DFT results

Calculations on monoclinic Mn2TiO4(OH)2 in C2/m, No. 12 with r²SCAN+U yield a formation energy of -2.11 eV/atom.
Calculations on triclinic Fe4GeN5 in P1, No. 1 with r2SCAN meta-GGA yield a formation energy of -0.10 eV/atom.
Calculations on tetragonal K3Rh6Ge2Sb4 in I4/mmm, No. 139 with DFT (PBEsol) yield a formation energy of -0.45 eV/atom.
With r²SCAN+U, we obtain for tetragonal Ac2FeAlO6 (actinium iron aluminum oxide) in P4/mmm, No. 123 a formation energy of -3.26 eV/atom.
Calculations on monoclinic Mn2CrO6 (manganese chromium oxide) in C2/m, No. 12 with r²SCAN+rVV10 yield a formation energy of -2.12 eV/atom.
Calculations on monoclinic C6P2O5 in C2, No. 5 with r2SCAN meta-GGA yield a formation energy of -1.08 eV/atom.
Calculations on orthorhombic Mn4Pd6Hg5B4 (manganese palladium mercury boride) in Immm, No. 71 with r2SCAN meta-GGA yield a formation energy of -0.30 eV/atom.
Calculations on rhombohedral Rb2Mg(TeO3)2 in R-3m, No. 166 with r²SCAN+rVV10 yield a formation energy of -1.78 eV/atom.